Computed values

Within TASK on r²SCAN geometries, GaN:Zn (P6₃mc) with [Zn] = 6.1×10²⁰ cm⁻³ (1.39% of Ga sites) (without spin-orbit coupling, periodic arrangement of neutral dopant atoms, undoped bulk r2SCAN cell dimensions) (remark: not checked against measurements) is found to have a shift on doping of the lowest level into which the valence band edge splits of -0.178 eV, a spectral weight of the lowest level into which the valence band edge splits of 18 %, a shift on doping of the second-lowest level into which the valence band edge splits of 0.105 eV and a spectral weight of the second-lowest level into which the valence band edge splits of 79 %. InGaZnO4 (R3m) with Sb on 25% of the Zn sites (3.1×10²¹ cm⁻³) (crystal with Ga and Zn in separate layers, periodic array of neutral dopants, at the undoped r2SCAN lattice, site symmetry m, no spin-orbit coupling) was studied in r2SCAN meta-GGA (remark: not checked against measurements; its carriers are neither clearly free nor bound; the valence band edge is ill-defined), where its shift on doping of the lowest level into which the valence band edge splits equals -0.980 eV, its spectral weight of the lowest level into which the valence band edge splits equals 7 %, its shift on doping of the second-lowest level into which the valence band edge splits equals -0.769 eV, its spectral weight of the second-lowest level into which the valence band edge splits equals 12 %, its shift on doping of the third-lowest level into which the valence band edge splits equals -0.430 eV and its spectral weight of the third-lowest level into which the valence band edge splits equals 43 %. Within TASK on r²SCAN geometries, heavily gallium-doped 3C-SiC (F-43m) with 0.926% carbon-site substitution (4.5×10²⁰ cm⁻³) (without spin-orbit coupling, periodic arrangement of neutral dopant atoms, undoped bulk r2SCAN cell dimensions) (remark: not checked against measurements) is found to have a shift on doping of the lowest level into which the valence band edge splits (majority spin) of -0.079 eV, a spectral weight of the lowest level into which the valence band edge splits (majority spin) of 85 %, a shift on doping of the second-lowest level into which the valence band edge splits (majority spin) of 0.860 eV and a spectral weight of the second-lowest level into which the valence band edge splits (majority spin) of 12 %. 4H-SiC (P63mc) with B on 6.25% of the C sites (3.0×10²¹ cm⁻³) (periodic array of neutral dopants, site beside 4 Si (quasi-cubic), at the undoped r2SCAN lattice, site symmetry 3m, no spin-orbit coupling) was studied in TASK on r²SCAN geometries (remark: not checked against measurements; another form is close in energy, and other methods may prefer it; its carriers are neither clearly free nor bound; the valence band edge is ill-defined), where its shift on doping of the lowest level into which the valence band edge splits (minority spin) equals -0.231 eV, its spectral weight of the lowest level into which the valence band edge splits (minority spin) equals 52 %, its shift on doping of the second-lowest level into which the valence band edge splits (minority spin) equals 0.966 eV and its spectral weight of the second-lowest level into which the valence band edge splits (minority spin) equals 42 %. Within TASK on r²SCAN geometries, Si:N (Fd-3m, 3.12 at.% substitutional, N_N = 1.5×10²¹ cm⁻³) (without spin-orbit coupling, r2SCAN cell size and shape kept as before doping, periodically spaced neutral dopants, local point group 3m) (remark: not checked against measurements; another form is close in energy, and other methods may prefer it) is found to have a shift on doping of the lowest level into which the valence band edge splits (minority spin) of -0.127 eV, a spectral weight of the lowest level into which the valence band edge splits (minority spin) of 56 %, a shift on doping of the second-lowest level into which the valence band edge splits (minority spin) of -0.004 eV and a spectral weight of the second-lowest level into which the valence band edge splits (minority spin) of 24 %. Within TASK on r²SCAN geometries, P63mc 4H-SiC with 6.25% Ga occupancy of the C sublattice (3.0×10²¹ cm⁻³) (periodic supercell, dopant charge state q = 0, h site next to 4 Si, undoped r2SCAN cell parameters, site point group 3m, SOC not included) (remark: not checked against measurements; another form is close in energy, and other methods may prefer it; the valence band edge is ill-defined) is found to have a shift on doping of the lowest level into which the valence band edge splits (majority spin) of -0.281 eV, a spectral weight of the lowest level into which the valence band edge splits (majority spin) of 69 %, a shift on doping of the second-lowest level into which the valence band edge splits (majority spin) of 2.467 eV and a spectral weight of the second-lowest level into which the valence band edge splits (majority spin) of 21 %. ZnO:Sn (P6₃mc) with [Sn] = 5.9×10²⁰ cm⁻³ (1.39% of Zn sites) (without spin-orbit coupling, periodic arrangement of neutral dopant atoms, undoped bulk r2SCAN cell dimensions) was studied in LAK on r²SCAN geometries (remark: not checked against measurements; its carriers are neither clearly free nor bound), where its shift on doping of the lowest level into which the valence band edge splits equals -0.250 eV, its spectral weight of the lowest level into which the valence band edge splits equals 7 %, its shift on doping of the second-lowest level into which the valence band edge splits equals 0.004 eV and its spectral weight of the second-lowest level into which the valence band edge splits equals 89 %. Within LAK on r²SCAN geometries, P63mc 4H-SiC with 2.78% Ge occupancy of the C sublattice (1.3×10²¹ cm⁻³) (dopants: neutral and periodic, site: quasi-cubic, neighbors: 4 Si, lattice: undoped r2SCAN, site symmetry: 3m, SOC: off) (remark: not checked against measurements; another form is close in energy, and other methods may prefer it; the valence band edge is ill-defined) is found to have a shift on doping of the lowest level into which the valence band edge splits of -0.237 eV, a spectral weight of the lowest level into which the valence band edge splits of 64 %, a shift on doping of the second-lowest level into which the valence band edge splits of 0.723 eV and a spectral weight of the second-lowest level into which the valence band edge splits of 31 %. Within HSE06 on r²SCAN geometries, GaAs (F-43m) with Cd on 3.7% of the Ga sites (8.1×10²⁰ cm⁻³) (periodic array of neutral dopants, at the undoped r2SCAN lattice, no spin-orbit coupling) (remark: not checked against measurements) is found to have a shift on doping of the lowest level into which the valence band edge splits of -0.540 eV, a spectral weight of the lowest level into which the valence band edge splits of 10 %, a shift on doping of the second-lowest level into which the valence band edge splits of 0.180 eV and a spectral weight of the second-lowest level into which the valence band edge splits of 88 %. InGaZnO₄:Zr (R3m, 25% substitution on the Zn site, [Zr] = 3.1×10²¹ cm⁻³) (periodically doped crystal, Ga and Zn segregated by layer, neutral dopants, cell held at the pristine r2SCAN size and shape, no spin-orbit interaction) was studied in r2SCAN meta-GGA (remark: not checked against measurements; the valence band edge is ill-defined), where its shift on doping of the lowest level into which the valence band edge splits equals -2.383 eV, its spectral weight of the lowest level into which the valence band edge splits equals 8 %, its shift on doping of the second-lowest level into which the valence band edge splits equals -1.146 eV, its spectral weight of the second-lowest level into which the valence band edge splits equals 22 %, its shift on doping of the third-lowest level into which the valence band edge splits equals -0.515 eV and its spectral weight of the third-lowest level into which the valence band edge splits equals 29 %. Within HSE06 on r²SCAN geometries, InGaZnO4 (R3m) with Ti on 25% of the Zn sites (3.1×10²¹ cm⁻³) (crystal with Ga and Zn in separate layers, periodic array of neutral dopants, at the undoped r2SCAN lattice, no spin-orbit coupling) (remark: not checked against measurements; dopant states pin the Fermi level, so the carrier count is an estimate; the valence band edge is ill-defined) is found to have a shift on doping of the lowest level into which the valence band edge splits (majority spin) of -2.018 eV, a spectral weight of the lowest level into which the valence band edge splits (majority spin) of 10 %, a shift on doping of the second-lowest level into which the valence band edge splits (majority spin) of -0.941 eV, a spectral weight of the second-lowest level into which the valence band edge splits (majority spin) of 24 %, a shift on doping of the third-lowest level into which the valence band edge splits (majority spin) of -0.714 eV and a spectral weight of the third-lowest level into which the valence band edge splits (majority spin) of 10 %. Within TASK on r²SCAN geometries, 3C-SiC (F-43m) with Sn on 3.12% of the C sites (1.5×10²¹ cm⁻³) (periodic array of neutral dopants, at the undoped r2SCAN lattice, no spin-orbit coupling) (remark: not checked against measurements; the valence band edge is ill-defined) is found to have a shift on doping of the lowest level into which the valence band edge splits of -0.338 eV, a spectral weight of the lowest level into which the valence band edge splits of 70 %, a shift on doping of the second-lowest level into which the valence band edge splits of 1.113 eV and a spectral weight of the second-lowest level into which the valence band edge splits of 25 %. SiGe (F-43m) with N replacing 3.7% of the Ge atoms (8.7×10²⁰ cm⁻³) (ordered alloy, neutral dopants in a periodic supercell, undoped r2SCAN lattice parameters, 3m site symmetry, without SOC) was studied in r2SCAN meta-GGA (remark: not checked against measurements; another form is close in energy, and other methods may prefer it), where its shift on doping of the lowest level into which the valence band edge splits (majority spin) equals -0.076 eV, its spectral weight of the lowest level into which the valence band edge splits (majority spin) equals 60 %, its shift on doping of the second-lowest level into which the valence band edge splits (majority spin) equals -0.030 eV and its spectral weight of the second-lowest level into which the valence band edge splits (majority spin) equals 25 %. Within r2SCAN meta-GGA, In₂O₃ (Ia-3) at a substitutional Nb doping level of 1.9×10²¹/cm³ (6.25% of In positions) (ordered array of neutral impurities, 6 nearest-neighbor O, pure host's r2SCAN lattice, local symmetry 2, spin-orbit coupling neglected) (remark: not checked against measurements; another form is close in energy, and other methods may prefer it) is found to have a shift on doping of the lowest level into which the valence band edge splits (minority spin) of -0.162 eV, a spectral weight of the lowest level into which the valence band edge splits (minority spin) of 35 %, a shift on doping of the second-lowest level into which the valence band edge splits (minority spin) of -0.094 eV and a spectral weight of the second-lowest level into which the valence band edge splits (minority spin) of 45 %. Within LAK on r²SCAN geometries, 4H-SiC (P63mc) at a substitutional Al doping level of 7.6×10²⁰/cm³ (1.56% of C lattice sites) (periodic supercell, dopant charge state q = 0, h site next to 4 Si, undoped r2SCAN cell parameters, site point group 3m, SOC not included) (remark: not checked against measurements; another form is close in energy, and other methods may prefer it) is found to have a shift on doping of the lowest level into which the valence band edge splits (majority spin) of -0.127 eV, a spectral weight of the lowest level into which the valence band edge splits (majority spin) of 82 %, a shift on doping of the second-lowest level into which the valence band edge splits (majority spin) of 1.110 eV and a spectral weight of the second-lowest level into which the valence band edge splits (majority spin) of 14 %. P63mc 4H-SiC with 6.25% Ga occupancy of the Si sublattice (3.0×10²¹ cm⁻³) (periodic supercell, dopant charge state q = 0, h site next to 4 C, undoped r2SCAN cell parameters, site point group 3m, SOC not included) was studied in r2SCAN meta-GGA (remark: not checked against measurements; another form is close in energy, and other methods may prefer it; its carriers are neither clearly free nor bound; the valence band edge is ill-defined), where its shift on doping of the lowest level into which the valence band edge splits equals -0.337 eV, its spectral weight of the lowest level into which the valence band edge splits equals 32 %, its shift on doping of the second-lowest level into which the valence band edge splits equals 0.335 eV and its spectral weight of the second-lowest level into which the valence band edge splits equals 64 %.